Computed values

Crystal & Space group & Theory & Result \\
\hline
Pb3CdSeTe3 & Cm & hybrid DFT (HSE06) & calculated Eg^dir 1.244 eV; harmonic average of the effective mass of holes over crystal directions 0.269 m_0 \\
MgSc2Al9 & P4/mmm & hybrid DFT (HSE06) & DOS near EF (about ±0.4 eV) 0.317 states/eV per atom \\